| Compound | Case | Method | Remark | Length of the newly formed F-Hf bond in the product [Å] | Length of the newly formed Si-O bond in the product [Å] |
|---|---|---|---|---|---|
| bare a-HfO$_2$ | ligand transfer O* + SiF4 → O-SiF3* + F*, which hands F to a top Hf atom (originally bonded to 5 O), 1.19 nm² supercell | r2SCAN+rVV10 | one patch of a glass that a learned potential made | 1.91 | 1.60 |